Crystal  Symmetry  Method  Result
Ti2NbC3  Pnma  r²SCAN  average partial charge on titanium by Bader partitioning 1.78 e; average partial charge on niobium by Bader partitioning 1.92 e; average partial charge on carbon by Bader partitioning -1.83 e
CoZnSn  Cmcm  r²SCAN  volume 15.3 A^3/atom
EuPdIn  Pnma  r²SCAN  d ln μ/d ln V of the magnetic moment μ 0.04; bulk modulus −V(∂P/∂V) 66.2 GPa
Ti6Pd7Al16  Fm-3m  r²SCAN  modulus of elasticity in shear 75.7 GPa; E-modulus 192 GPa; Poisson's ratio ν 0.27; mass per unit volume 5.42 g/cm³; bulk modulus −V(∂P/∂V) 136 GPa; universal anisotropy index A^U 0.26
Cu$_5$Al  C2/m  r²SCAN  per-atom electron population of the occupied Cu(3d) states 9.8; occupied Cu 3d band center relative to the Fermi level -3.34 eV; per-atom electron population of the occupied Al(3p) states 2.8; occupied Al 3p band center relative to the Fermi level -4.17 eV
ThCu$_5$In  Pnma  r²SCAN  per-atom electron population of the occupied In(5s) states 1.2; occupied In 5s band center relative to the Fermi level -6.13 eV; per-atom electron population of the occupied In(5p) states 2.7; occupied In 5p band center relative to the Fermi level -2.79 eV
Cs2ThCl4F2  C2/m  r2SCAN+rVV10  hole effective mass at 18° from [101] 2.3 m0; m$_h$* (∥ b) 6.6 m0; hole effective mass at 21° from [10−1] 14 m0
MgZnGa$_2$  Cmcm  r²SCAN  bare plasma frequency ω$_{pl}$ 6.78 eV; square root of the mean-square Fermi velocity 10.6 ×10⁵ m/s; resistivity–mean free path product (ρλ) 11.9 ×10⁻¹⁶ Ω m²; smallest intraband plasma frequency 5.80 eV; max. plasma freq. 7.70 eV; resistivity × MFP along the best axis 9.21 ×10⁻¹⁶ Ω m²